First-principles data

The reaction Ge-Ge + HCl → Ge-Cl + H-Ge of one molecule with one Ge-Ge bond in amorphous GeSe network (at one 2.58 Å bond picked for a low transition state, with the attacked Ge bonded to 3 Se and 1 Ge, and the leaving Ge to 1 Se and 2 Ge at angles of 93° and 97° to the bond, with the molecule beside it, before it reacts) was studied in r2SCAN+rVV10 (remark: a learned potential made the glass), where its distance from the attacked Ge to the leaving Ge equals 2.61 Å, its distance from the attacked Ge to the molecule's Cl equals 3.41 Å, its distance from the molecule's Cl to the transferred H equals 1.40 Å and its distance from the leaving Ge to the transferred H equals 4.18 Å.